With HSEsol, we obtain for FrTaCl6 (space group P6_3mc, hexagonal) a calculated smallest valence-to-conduction band separation at the same k-point of 4.17 eV, a calculated electronic band gap Eg with SOC included of 4.08 eV, a density of 3.59 g cm⁻³ and an energy above the convex hull of competing phases of -80 meV per atom. Calculations on Si3B3O9(BO3) (space group P1, triclinic) with GGA-PBE yield a magnetization M of 0.00 μB per atom. Calculations on GdRu4Si4 (space group P4/nmm, tetragonal) with r²SCAN yield a shear modulus of 92 GPa and a modulus of elasticity of 238 GPa. With r²SCAN, we obtain for LiRh4SbAs2 (space group P4/mmm, tetragonal) a cell volume per atom of 17.3 Å³ per atom. Calculations on InAlN2 (space group Pna21) with r²SCAN yield a calculated Eg of 2.04 eV. Experimentally, Al0.5In0.5N (alloy, wurtzite, P63mc) has an optical gap of 2.56 eV (film, sputtered on sapphire, degenerate n-type 10^20-10^21 cm-3, Burstein-Moss shifted). Calculations on Ba3Hf2SnO9 (space group P-3m1, trigonal) with r²SCAN yield a cell volume per atom of 14.4 Å³ per atom. Calculations on NaLa2FeO6 (space group R-3, rhombohedral) with a test of r2SCAN+U's magnetic order (no splitting calculated) yield a HSE06-calculated average altermagnetic (AM) splitting of opposite-spin bands of 0.000 eV. Calculations on RbAuS (space group Cmcm, orthorhombic) with HSE yield a formation energy from the elements of -0.83 eV atom⁻¹. With r²SCAN, we obtain for δ2-MoN (nonmagnetic calculation) a density of 9.17 g cm⁻³, a cohesive energy per atom of 5.69 eV atom⁻¹ and a density of states at the Fermi level of 0.446 per eV per atom. In the lab, MoN (hexagonal) shows a density of 9.2 g/cm³ (298 K). Calculations on K2AgF4 (space group Cmce, orthorhombic) with GGA-PBE yield a maximum magnetic moment on an individual atom of 0.42 μB, a magnetisation μ0M of 0.07 T, an absolute DOS spin polarization at EF of 7 % and an energy gain of the FM state over the most stable alternative spin configuration of 0.0 meV per magnetic atom. Calculations on CaNiIn2 (space group Cmcm, orthorhombic) with r²SCAN yield a density of 6.40 g cm⁻³, an energy above the convex hull of competing phases of 2 meV per atom, a cohesive energy per atom of 3.33 eV atom⁻¹ and a density of states at the Fermi level of 0.46 per eV per atom. Calculations on TiCoB3 (space group Imma, orthorhombic) with r²SCAN yield a shear modulus of 223 GPa and a modulus of elasticity of 529 GPa.